| crystal | system | method | remark | result |
|---|---|---|---|---|
| O interstitial in amorphous In-Ga-Zn-O (In:Ga:Zn = 1:1:4) | site relaxing to a peroxide at q = 0, d(O–Zn) = 2.00 Å and d(O–In) = 2.23 Å on the first O, d(O–Zn) = 1.97, 1.98 Å on the second | HISS | a learned potential made the glass; not checked against measurements, and a related check on crystals missed; one site in one model; includes a lasting rearrangement of the glass | (0/2-) transition level below the conduction band 1.50 eV; (0/2-) transition level above the valence band 1.79 eV |
| molecular O2 at an interstitial site in a-Ga-Zn-O (Ga:Zn atomic ratio 1:5) | at a site beside a void where it rests at charge 0 as a triplet O2 molecule, with O bonded to Zn at 2.44 Å, and O bonded to Zn at 2.40 Å | HISS | a learned potential made the glass; not checked against measurements, and a related check on crystals missed; one site in one model | (0/2-) transition level below the conduction band 1.43 eV; (0/-) acceptor level below the conduction band 1.55 eV; (-/2-) double acceptor level below the conduction band 1.31 eV |
| H interstitial in amorphous In-Ga-Zn-O (In:Ga:Zn = 3:2:1) | mean of the samples | HISS | a learned potential made the glass; not checked against measurements; some of its traps are shallow in r2SCAN, and may ionise in a larger cell | +1/-1 transition level depth below the conduction band edge, from the global-minimum site of each charge state -0.31 eV |
| In-on-B substitutional defect paired with a neighbouring H adatom in unsupported monolayer h-BN | - | r²SCAN+rVV10 with spin–orbit coupling | the conduction band edge is a weakly bound state; such values missed their lab check | (+/0) donor level below the conduction band 5.72 eV; (0/-) acceptor level below the conduction band 2.75 eV |
| O interstitial in amorphous In-Ga-Zn-O (In:Ga:Zn = 1:1:2) | at a site where it rests at charge 0 as a peroxide ion, with O bonded to Ga at 2.13 Å, Zn at 2.16 Å, In at 2.22 Å, and O bonded to Ga at 1.91 Å, Zn at 2.10 Å, Zn at 2.11 Å | r²SCAN | a learned potential made the glass; not checked against measurements, and a related check on crystals missed; a single hole may be bound too weakly; one site in one model; includes a lasting rearrangement of the glass | (-/2-) double acceptor level below the conduction band 0.73 eV; (-/2-) double acceptor level above the valence band 0.55 eV |
| one F atom replacing one O atom in a-InGaZnO4 | at an O site originally bonded to Ga at 1.93 Å, Zn at 1.95 Å, Ga at 1.97 Å | DD-PBE0 | a learned potential made the glass; not checked against measurements; one site in one model; includes a lasting rearrangement of the glass | (+/-) transition level below the conduction band -0.61 eV |
| amorphous indium zinc oxide (1:2 In:Zn) with one O replaced by F | at an O site originally bonded to Zn at 1.95 Å, In at 2.15 Å, In at 2.23 Å, Zn at 2.46 Å, In at 2.48 Å | DD-PBE0 | a learned potential made the glass; not checked against measurements; one site in one model | (+/-) transition level below the conduction band -1.15 eV |
| an interstitial O2 molecule in amorphous In-Ga-Zn oxide (In:Ga:Zn = 3:1:2) | at a site beside a void where it rests at charge 0 as a triplet O2 molecule, with O bonded to no metal, and O bonded to no metal | HISS | a learned potential made the glass; not checked against measurements, and a related check on crystals missed; one site in one model; includes a lasting rearrangement of the glass | (0/2-) transition level below the conduction band 1.25 eV; (0/-) acceptor level below the conduction band 1.81 eV; (-/2-) double acceptor level below the conduction band 0.68 eV |
| amorphous indium zinc oxide (1:1 In:Zn) with one O replaced by N | O site originally coordinated by four In atoms at 2.10, 2.14, 2.17 and 2.18 Å | DD-PBE0 | a learned potential made the glass; not checked against measurements, and a related check on crystals missed; one site in one model | (+/-) transition level below the conduction band 0.75 eV; (+/-) transition level above the valence band 1.91 eV |
| O interstitial in amorphous In-Ga-Zn-O (In:Ga:Zn = 2:3:1) | at a site where it rests at charge 0 as a peroxide ion, with O bonded to In at 2.12 Å, In at 2.19 Å, and O bonded to Ga at 2.00 Å, Ga at 2.03 Å | r²SCAN | a learned potential made the glass; not checked against measurements, and a related check on crystals missed; a single hole may be bound too weakly; one site in one model | (0/-) acceptor level below the conduction band 0.86 eV; (-/2-) double acceptor level below the conduction band 1.09 eV; (0/-) acceptor level above the valence band 0.73 eV; (-/2-) double acceptor level above the valence band 0.51 eV |
| H interstitial in amorphous In-Ga-Zn-O (In:Ga:Zn = 1:2:1) | S8 (171-atom structural model) | HISS | a learned potential made the glass; not checked against measurements | position of the (+1/-1) defect level below the bottom of the conduction band (energetically most favourable site for each charge, hydride centres only at -1) -0.09 eV; +1/-1 transition level depth below the conduction band edge, from the global-minimum site of each charge state 0.16 eV |
| H interstitial in amorphous In-Ga-O (In:Ga = 1:1) | S2 (180-atom structural model) | DD-PBE0 | a learned potential made the glass; not checked against measurements | position of the (+1/-1) defect level below the bottom of the conduction band (energetically most favourable site for each charge, hydride centres only at -1) -0.67 eV; +1/-1 transition level depth below the conduction band edge, from the global-minimum site of each charge state -0.50 eV |
| interstitial O in amorphous Ga2O3 | at a site where it rests at charge 0 as a peroxide ion, with O bonded to Ga at 1.93 Å, Ga at 2.05 Å, and O bonded to Ga at 1.85 Å, Ga at 2.02 Å | r²SCAN | a learned potential made the glass; not checked against measurements, and a related check on crystals missed; the RPA puts such levels lower in energy; one site in one model | (0/2-) transition level below the conduction band 1.58 eV |
| F on O's site in amorphous In-Zn oxide (In:Zn = 1:3) | at an O site originally bonded to Zn at 1.99 Å, Zn at 2.02 Å, In at 2.13 Å, In at 2.30 Å | HISS | a learned potential made the glass; not checked against measurements; one site in one model | (+/-) transition level below the conduction band -0.49 eV |
| intact O2 molecule in the interstitial space of amorphous In–Ga–Zn oxide (In/Ga/Zn = 5/1/3) | averaged over sites neighbouring voids | HISS | a learned potential made the glass; not checked against measurements, and a related check on crystals missed; the sites that gave a value needn't be typical | (0/2-) transition level below the conduction band 0.76 eV |
| N_O in amorphous In-Ga-Zn-O (In:Ga:Zn = 4:1:1) | O site originally coordinated by four In atoms at 2.14, 2.18, 2.24 and 2.40 Å | DD-PBE0 | a learned potential made the glass; not checked against measurements, and a related check on crystals missed; a single hole may be bound too weakly; one site in one model | (+/0) donor level below the conduction band 0.93 eV; (0/-) acceptor level below the conduction band 0.91 eV; (+/0) donor level above the valence band 1.93 eV; (0/-) acceptor level above the valence band 1.95 eV |
| N_O in amorphous In-Ga-Zn-O (In:Ga:Zn = 10:1:1) | In–O bond distances of 2.07, 2.10 and 2.16 Å at this oxygen site before the defect is introduced | DD-PBE0 | a learned potential made the glass; not checked against measurements, and a related check on crystals missed; one site in one model | (+/-) transition level below the conduction band 0.47 eV; (+/-) transition level above the valence band 2.33 eV |
| amorphous indium zinc oxide (5:1 In:Zn) with one O replaced by F | In–O bond distances of 2.09, 2.10 and 2.16 Å at this oxygen site before the defect is introduced | DD-PBE0 | a learned potential made the glass; not checked against measurements; one site in one model; may include the glass's own relaxation; the ion has left its site, so it's more like an interstitial near a neutral vacancy | (+/-) transition level below the conduction band -0.84 eV |
| amorphous indium gallium oxide (1:2 In:Ga) with one O replaced by N | at an O site with original bond lengths of 1.93, 1.95 and 1.97 Å (Ga–O) and 2.15 Å (In–O) | r²SCAN | a learned potential made the glass; not checked against measurements, and a related check on crystals missed; a single hole may be bound too weakly; one site in one model; may include the glass's own relaxation; includes a lasting rearrangement of the glass | (+/0) donor level below the conduction band 0.78 eV; (0/-) acceptor level below the conduction band 0.36 eV; (+/0) donor level above the valence band 1.09 eV; (0/-) acceptor level above the valence band 1.50 eV |
| molecular O2 at an interstitial site in a-In-Ga-O (In:Ga atomic ratio 3:1) | at a site beside a void where it rests at charge 0 as a triplet O2 molecule, with O bonded to In at 2.57 Å, and O bonded to In at 2.47 Å | HSE06 (relaxed in HSE06) | a learned potential made the glass; not checked against measurements, and a related check on crystals missed; one site in one model | (0/2-) transition level below the conduction band 0.66 eV; (0/-) acceptor level below the conduction band 0.76 eV; (-/2-) double acceptor level below the conduction band 0.55 eV |
| V_O in a-Ga-Zn-O (Ga:Zn = 1:2) | S4 (156-atom structural model) | HISS | a learned potential made the glass; not checked against measurements | +2/0 transition level depth below the conduction band edge, from the global-minimum site of each charge state 0.36 eV |
| interstitial H in amorphous In-Ga-Zn oxide (In:Ga:Zn = 2:1:3) | 162-atom sample no. 3 | HSE06 (relaxed in HSE06) | a learned potential made the glass; not checked against measurements; the RPA puts such levels lower in energy | position of the (+1/-1) defect level below the bottom of the conduction band (energetically most favourable site for each charge, hydride centres only at -1) -0.82 eV; +1/-1 transition level depth below the conduction band edge, from the global-minimum site of each charge state -0.61 eV |
| O interstitial in amorphous In-Ga-Zn-O (In:Ga:Zn = 3:1:1) | site where the 0 charge state forms a peroxide anion, one O coordinated to three In at 2.26, 2.29 and 2.31 Å, the other to two In at 2.27 and 2.28 Å | r²SCAN | a learned potential made the glass; not checked against measurements, and a related check on crystals missed; the RPA puts such levels lower in energy; one site in one model | (0/2-) transition level below the conduction band 0.07 eV |
| interstitial O in amorphous In-Ga-Zn oxide (In:Ga:Zn = 4:2:3) | at a site where it rests at charge 0 as a peroxide ion, with O bonded to Ga at 1.96 Å, In at 2.19 Å, and O bonded to In at 2.09 Å, Zn at 2.19 Å, In at 2.64 Å | DD-PBE0 | a learned potential made the glass; not checked against measurements, and a related check on crystals missed; a single hole may be bound too weakly; one site in one model; includes a lasting rearrangement of the glass | (0/-) acceptor level below the conduction band 1.35 eV; (-/2-) double acceptor level below the conduction band 1.45 eV; (0/-) acceptor level above the valence band 1.87 eV; (-/2-) double acceptor level above the valence band 1.77 eV |